[r²SCAN+rVV10] copper nickel telluride (Cu7Ni2Te12) (P-31m): ΔHf = -0.04 eV per atom
[r²SCAN] tungsten beryllium carbide (W3Be4C5) (P-6m2): ΔHf = -0.21 eV per atom
[r²SCAN] Ni5Si3 (Pbam): ΔHf = -0.46 eV per atom
[r²SCAN+rVV10] As2O6Pb (P-31m): ΔHf = -1.45 eV per atom
[r²SCAN+D4] yttrium boride (YB) (R-3m): ΔHf = -0.43 eV per atom
[HSE06] potassium zinc tin antimonide (K4Zn7Sn6Sb10) (P-4): ΔHf = -0.23 eV per atom
[r²SCAN+rVV10] CsZnInTe3 (C2/c): ΔHf = -0.79 eV per atom
[r²SCAN] intermetallic ScHfAu4 (P4/mmm): ΔHf = -0.76 eV per atom
[r²SCAN+rVV10] P2TeZn4 (Fd-3m): ΔHf = -0.25 eV per atom
[r²SCAN] C32HgSi32 (P-3m1): ΔHf = -0.26 eV per atom
[r²SCAN+rVV10] Ge2P2Sr3 (P21/m): ΔHf = -0.88 eV per atom
[r²SCAN] Co2CuHf2LiSn2 (R3m): ΔHf = -0.30 eV per atom
[r²SCAN] chromium technetium carbide (CrTc2C2) (P63/mmc): ΔHf = 0.00 eV per atom
[r²SCAN] Be3SiO5 (P-1): ΔHf = -2.95 eV per atom
[HSEsol] La2BeO4 (P21/c): ΔHf = -3.39 eV per atom
[PBEsol] nickel boride (Ni3B) (R-3c): ΔHf = -0.11 eV per atom; vs measured: Ni3B (orthorhombic, Pnma): formation enthalpy = -88.9 kJ/mol (298 K)
[r²SCAN+U] Lu2CoMnO6 (P21/c): ΔHf = -2.84 eV per atom
[r²SCAN] thorium cobalt germanide (ThCoGe3) (I4mm): ΔHf = -0.50 eV per atom
[r²SCAN] ErNi2P2 (I4/mmm): ΔHf = -1.09 eV per atom
[r²SCAN] BCu3S4 (I-42m): ΔHf = -0.41 eV per atom
[r²SCAN] M-fergusonite NbO4Tm: ΔHf = -3.51 eV per atom
[r²SCAN] BBaFO3Zn (P-6): ΔHf = -2.81 eV per atom
[r²SCAN] intermetallic ZrAgIn (F-43m): ΔHf = -0.15 eV per atom
[HSEsol] copper zinc oxide (Cu2ZnO2) (P41212): ΔHf = -0.89 eV per atom
[r²SCAN+U] manganese palladium platinum oxide (MnPdPt2O6) (R3): ΔHf = -0.89 eV per atom
[r²SCAN] intermetallic LiRu7Rh4 (P3m1): ΔHf = -0.01 eV per atom
[r²SCAN+rVV10] GeSc2Te (R-3m): ΔHf = -1.20 eV per atom
[r²SCAN+D4] OSb2Te2 (R-3m): ΔHf = -0.28 eV per atom
[r²SCAN] Sc2SbSe (Pmmn): ΔHf = -1.46 eV per atom
[r²SCAN+rVV10] AsO6TaTe (P21): ΔHf = -1.94 eV per atom
[r²SCAN+U] lutetium manganese oxide (Lu3Mn5O14) (R-3m): ΔHf = -2.63 eV per atom
[r²SCAN] intermetallic KPtBi (P21/m): ΔHf = -0.43 eV per atom